According to a learned potential, quasi-harmonic to first order, on a structure that the potential relaxed and DFT didn't, SiOS (I-43m, no. 217) has a linear thermal expansion coefficient α$_c$ at 300 K calculated with a machine learning interatomic potential of 5.1 10⁻⁶/K.